Computed values

(2 1 1)-oriented BLa32Te23 surface in I-4, No. 82
functional: r²SCAN+rVV10
surface energy: 0.93 J/m^2

(5 2 1)-oriented F2O4Zn5 surface in Pnnm, No. 58
functional: r2SCAN
surface energy: 1.03 J/m^2

MgPt2Al2 in I4/mmm, (110) surface
functional: PBEsol
surface energy: 1.14 J/m^2

rubidium perrhenate (RbReO4) in Pnma, No. 62, (1 1 2) facet
functional: r²SCAN+rVV10
surface energy: 0.26 J/m^2

(1 0 1)-oriented HgK2O4Si surface in I-4, No. 82
functional: r2SCAN
surface energy: 0.59 J/m^2

(1 0 -2)-oriented AsBr3ClS4Sb3 surface in P1, No. 1
functional: r²SCAN+rVV10
surface energy: 0.23 J/m^2

zinc germanium phosphide (ZnGeP2) in R3m, No. 160, (0001) facet
functional: r²SCAN+rVV10
surface energy: 0.69 J/m^2

cesium lanthanum telluride (CsLa2Te3) in P6_3/mmc, No. 194, (10-10) facet
functional: r²SCAN+rVV10
surface energy: 0.56 J/m^2

(1 0 0)-oriented As24BeMg11Si11Sn surface in P1, No. 1
functional: r2SCAN
surface energy: 0.87 J/m^2

titanium rhodium platinum nitride (Ti13Rh4Pt15N6) in Pm-3m, No. 221, (1 0 0) facet
functional: PBEsol
surface energy: 2.20 J/m^2

(21-31)-oriented Br3LiPb3Se4Si surface in P-3, No. 147
functional: r2SCAN
surface energy: 0.20 J/m^2

potassium bismuth niobium oxide (K12BiNb3O16) in R3m, No. 160, (12-32) facet
functional: r2SCAN
remark: may be polar
surface energy: 0.45 J/m^2

(3 1 1)-oriented AsGa4P3 surface in P-43m, No. 215
functional: r2SCAN
surface energy: 1.07 J/m^2

PtCu7 intermetallic in Fm-3m, No. 225, (1 1 1) facet
functional: r2SCAN
surface energy: 1.61 J/m^2

sodium bismuth sulfide (NaBiS2) in Fd-3m, No. 227, (2 1 0) facet
functional: r2SCAN
surface energy: 0.37 J/m^2

Hf2SbN in P63/mmc, (10-11) surface
functional: r2SCAN
surface energy: 1.17 J/m^2

rhodium iridium phosphide (RhIrP) in P4_2/mmc, No. 131, (1 1 1) facet
functional: r2SCAN
surface energy: 2.10 J/m^2

(1 1 1)-oriented samarium pyrogermanate pyrochlore surface
functional: r2SCAN
remark: may be polar
surface energy: 1.56 J/m^2

magnesium palladium oxide (Mg2PdO4) in Imma, No. 74, (0 0 1) facet
functional: r2SCAN
surface energy: 1.20 J/m^2

(0 0 1)-oriented BaGe2O12Sr3Ti2 surface in P4/mmm, No. 123
functional: r2SCAN
surface energy: 1.09 J/m^2

(1 0 0)-oriented H3Mo16Ta2Te24 surface in P-1, No. 2
functional: r2SCAN
surface energy: 0.32 J/m^2

titanium tungsten carbide (Ti3WC4) in P6_3/mmc, No. 194, (10-11) facet
functional: r2SCAN
surface energy: 2.96 J/m^2

LiAlGeO4 in P4122, (110) surface
functional: r2SCAN
surface energy: 1.31 J/m^2

LiZn3InS5 in P1, (13-1) surface
functional: r²SCAN+rVV10
surface energy: 0.70 J/m^2